Calculated properties

Q: What does vdW-DF2 give for the O3 adsorption complex on O-terminated TiN(111), with the O overlayer continuing the N sublattice at 1 ML and one third of its atoms bonded to H (molecularly adsorbed at 1.08 per nm²) (remark: an idealized termination; at best metastable, as a reacted form is lower in r2SCAN+rVV10; a bond of the surface opens)?
A: The d_min(O_ads-Ti_surf) is 1.95 Å.